Computed values

Q: What does PBEsol on HSE06 geometries give for the Zn-Zn pair (Zn(Ga)–Zn(Ga)) in GaN (gallium mononitride) (charge -1, spin 1/2, about Cs symmetry, nucleus: Ga with 4 N at 1.92 to 1.95 Å, 3.7 Å from the atom with the most spin, mean of 2 alike) (remark: the isotropic part lacks core polarization)?
A: The gallium-69 contact hyperfine constant is -17.8 MHz and the axial hyperfine coupling constant b of ⁶⁹Ga (with A∥ = a + 2b) is 0.43 MHz.